Simulation summary

K on the Nb site in zeta-Nb2O5 was studied in DD-RSH-CAM (remark: a further charge may be stable), where its upper limit of the stable charge-state range equals 4 e and its lowest stable charge state equals -4 e.

Within r2SCAN with HSE06 band edges, Ca on the Zr site in ordered Hf0.5Zr0.5O2 (P21) (alloy with ordered site occupancies) (remark: a further charge may be stable) is found to have an upper limit of the stable charge-state range of 0.00 e and a lowest stable charge state of -2 e.

Within hybrid DFT (HSE06), Zr on the In site in ordered In0.25Al0.75As (P-43m) (alloy with ordered site occupancies) (remark: a further charge may be stable; this method missed its lab check) is found to have an upper limit of the stable charge-state range of 1 e and a lowest stable charge state of 0.00 e.

Ca on the Al site in ordered In0.75Al0.25As (P-43m) (alloy with ordered site occupancies) was studied in r2SCAN+rVV10 with HSE06 band edges (remark: a further charge may be stable; this method missed its lab check), where its upper limit of the stable charge-state range equals 0.00 e and its lowest stable charge state equals -1 e.

Mn on the Al site in luzonite Ga0.75Al0.25As (P-43m) (alloy with ordered site occupancies) was studied in DD-RSH-CAM (remark: this method missed its lab check), where its upper limit of the stable charge-state range equals 0.00 e and its lowest stable charge state equals -1 e.

Ag on B's site in cubic BAs (F-43m) was studied in r2SCAN with HSE06 band edges (remark: a further charge may be stable), where its upper limit of the stable charge-state range equals 1 e.

Within hybrid DFT (HSE06), a Na interstitial defect in cubic La2O3 (remark: a lower state may be missing; this method missed its lab check) is found to have an upper limit of the stable charge-state range of 1 e and a lowest stable charge state of 0.00 e.

Interstitial As in MgZn7Se8 (F-43m) (an ordered alloy) was studied in r2SCAN with HSE06 band edges (remark: a lower state may be missing; the guest may have taken a host atom's site; a further charge may be stable), where its upper limit of the stable charge-state range equals 3 e.

Within DD-RSH-CAM, I on the Sb site in ordered AlSb0.125As0.875 (F-43m) (alloy with ordered site occupancies) (remark: a further charge may be stable) is found to have an upper limit of the stable charge-state range of 2 e and a lowest stable charge state of 0.00 e.

Bi on the Al site in ordered AlSb0.5As0.5 (P-4m2) (alloy with ordered site occupancies) was studied in r2SCAN+rVV10 with HSE06 band edges (remark: a further charge may be stable; a charge may not be stable), where its upper limit of the stable charge-state range equals 2 e.

F on the Te site in CdTe was studied in r2SCAN+rVV10 with HSE06 band edges (remark: this method missed its lab check), where its upper limit of the stable charge-state range equals 1 e and its lowest stable charge state equals -1 e.

Interstitial Na in Al4Sb3As (P-43m) (an ordered alloy) was studied in hybrid DFT (HSE06) (remark: a lower state may be missing; this method missed its lab check), where its upper limit of the stable charge-state range equals 1 e and its lowest stable charge state equals 0.00 e.

Within hybrid DFT (HSE06), Cd on Al's site in YAG (Y3Al5O12) (Ia-3d) (on the 16a site with 6 O neighbours at a mean 1.92 Å) (remark: a lower state may be missing; a further charge may be stable; not checked against measurements) is found to have an upper limit of the stable charge-state range of 1 e and a lowest stable charge state of -1 e.

Within r2SCAN with HSE06 band edges, Cu on the In site in ordered In0.5Al0.5P (P-4m2) (remark: this method missed its lab check) is found to have an upper limit of the stable charge-state range of 0.00 e and a lowest stable charge state of -2 e.

Within hybrid DFT (HSE06), Zr on Ge's site in Ge4SeS3 (P-1) (an ordered alloy, on the 2i site with 2 S + 1 Se neighbours at a mean 2.48 Å) (remark: a further charge may be stable) is found to have an upper limit of the stable charge-state range of 2 e and a lowest stable charge state of 0.00 e.

Within r2SCAN with HSE06 band edges, Sr on the Zr site in ZrSiO4 (I41/amd) (remark: a further charge may be stable) is found to have an upper limit of the stable charge-state range of 0.00 e and a lowest stable charge state of -2 e.

Interstitial Ni in Si2CN4 (Aea2) was studied in r2SCAN with HSE06 band edges (remark: a lower state may be missing), where its upper limit of the stable charge-state range equals 2 e.

Pt on the Al site in Al7BN8 (Cm) (ordered-alloy cell, site 4b, N coordination number 4, mean interatomic distance to these N atoms 1.90 Å) was studied in DD-RSH-CAM (remark: a further charge may be stable), where its upper limit of the stable charge-state range equals 3 e and its lowest stable charge state equals -3 e.

Mn on the Ta site in Ta3N5 (Cmcm) (8f Wyckoff site, 6 N neighbours, mean distance 2.09 Å) was studied in r2SCAN with HSE06 band edges (remark: a further charge may be stable; this method missed its lab check), where its upper limit of the stable charge-state range equals 1 e.

Se on the Sb site in ordered Ga0.5Al0.5Sb (P-4m2) (alloy with ordered site occupancies) was studied in hybrid DFT (HSE06) (remark: this method missed its lab check), where its upper limit of the stable charge-state range equals 1 e and its lowest stable charge state equals 0.00 e.

Interstitial Na in zinc-blende ZnS (F-43m) was studied in DD-RSH-CAM (remark: a lower state may be missing; this method missed its lab check), where its upper limit of the stable charge-state range equals 1 e and its lowest stable charge state equals 0.00 e.

K on the B site in zincblende BP was studied in hybrid DFT (HSE06), where its upper limit of the stable charge-state range equals 1 e and its lowest stable charge state equals -2 e.

Within r2SCAN+rVV10 with HSE06 band edges, an Au interstitial defect in 2H-MoTe2 (P63/mmc) (remark: a lower state may be missing) is found to have an upper limit of the stable charge-state range of 1 e and a lowest stable charge state of -1 e.

Within hybrid DFT (HSE06), Re on Sb's site in BiSbTe3 (P2/m) (an ordered alloy) (remark: this method missed its lab check) is found to have an upper limit of the stable charge-state range of 1 e and a lowest stable charge state of 0.00 e.